Simulation summary

Task: estimate the r2SCAN result for GaAs (F-43m) with F on 3.12% of the As sites (6.9×10²⁰ cm⁻³) (periodic array of neutral dopants, at the undoped r2SCAN lattice, site symmetry mm2) (remark: not checked against measurements).
Answer: average distance from F to its nearest neighbors 2.529 Å, min. NN distance of F 2.038 Å, longest first-neighbour distance around the fluorine atom 3.020 Å, displacement of the F atom from its ideal lattice site 1.18 Å, average nearest-neighbor distance of the replaced atom in the undoped crystal 2.454 Å and theoretical lattice-strain contribution to the doping-induced band gap change 0.066 eV